Formula	Case	Theory	Ga-As Wiberg bond order (bond to the leaving group)	Intrinsic atomic orbital charge on the central Ga [e]	Intrinsic atomic orbital charge on the leaving As [e]	Ga-O Wiberg bond order (forming bond)
the first transition state in the aqueous oxidation of the Ga-As bond of Ga(OH)2(H2O)-AsH2 (a cluster model of GaAs) by H2O2 with H3O⁺	3 further explicit waters, etchant at 1 mol/L, its parts already together, multistep oxidation; at this point: Ga-O forms and H transfer	ωB97M-V/SMD//B3LYP-D4	0.98	1.02	-0.11	0.38